Simulation summary

[r2SCAN] Y₂Ni₄AuAs₃ (space group P4̄m2): interband part of Im ε(ω) at a photon energy of 3 eV = 11, interband part of Im ε(ω) at a photon energy of 5 eV = 8.2
[r2SCAN] Ca₂MgSi₂ (space group C2/m): interband part of Im ε(ω) at a photon energy of 3 eV = 18, interband part of Im ε(ω) at a photon energy of 5 eV = 5.9
[r2SCAN] La₃Ge₂Si₂ (space group C2/m): interband part of Im ε(ω) at a photon energy of 0.5 eV = 33, interband part of Im ε(ω) at a photon energy of 0.75 eV = 28, interband part of Im ε(ω) at a photon energy of 1 eV = 26, interband part of Im ε(ω) at a photon energy of 1.25 eV = 26, interband part of Im ε(ω) at a photon energy of 1.5 eV = 22, interband part of Im ε(ω) at a photon energy of 2 eV = 19
[r2SCAN] CrFeIr₆ (space group P4/mmm): interband part of Im ε(ω) at a photon energy of 3 eV = 22, interband part of Im ε(ω) at a photon energy of 5 eV = 7.8
[r2SCAN] Cu₄As (space group I4/m): interband part of Im ε(ω) at a photon energy of 3 eV = 12, interband part of Im ε(ω) at a photon energy of 5 eV = 6.8
[r2SCAN] Rh₄PdPt₂ (space group R3̄m): interband part of Im ε(ω) at a photon energy of 0.5 eV = 212, interband part of Im ε(ω) at a photon energy of 0.75 eV = 98, interband part of Im ε(ω) at a photon energy of 1 eV = 62, interband part of Im ε(ω) at a photon energy of 1.25 eV = 47, interband part of Im ε(ω) at a photon energy of 1.5 eV = 37, interband part of Im ε(ω) at a photon energy of 2 eV = 23
[r2SCAN] Ca₂Zn₃In₅ (space group Ibam): interband part of Im ε(ω) at a photon energy of 3 eV = 16, interband part of Im ε(ω) at a photon energy of 5 eV = 3.6
[r2SCAN] Hf₆Ga₂B (space group P6̄2m): interband part of Im ε(ω) at a photon energy of 0.5 eV = 41, interband part of Im ε(ω) at a photon energy of 0.75 eV = 25, interband part of Im ε(ω) at a photon energy of 1 eV = 18, interband part of Im ε(ω) at a photon energy of 1.25 eV = 16, interband part of Im ε(ω) at a photon energy of 1.5 eV = 22, interband part of Im ε(ω) at a photon energy of 2 eV = 26
[r2SCAN] Ni₇GeSb₂ (space group I4/mmm): interband part of Im ε(ω) at a photon energy of 3 eV = 12, interband part of Im ε(ω) at a photon energy of 5 eV = 7.7
[r2SCAN] Pd₄Ag₃Zn₂ (space group C2/m): interband part of Im ε(ω) at a photon energy of 0.5 eV = 39, interband part of Im ε(ω) at a photon energy of 0.75 eV = 23, interband part of Im ε(ω) at a photon energy of 1 eV = 16, interband part of Im ε(ω) at a photon energy of 1.25 eV = 14, interband part of Im ε(ω) at a photon energy of 1.5 eV = 14, interband part of Im ε(ω) at a photon energy of 2 eV = 14
[r2SCAN] LaNiCu₁₁ (space group C2/m): interband part of Im ε(ω) at a photon energy of 3 eV = 13, interband part of Im ε(ω) at a photon energy of 5 eV = 5.7
[r2SCAN] Sr₆Ag₅In (space group Immm): interband part of Im ε(ω) at a photon energy of 3 eV = 6.6, interband part of Im ε(ω) at a photon energy of 5 eV = 4.1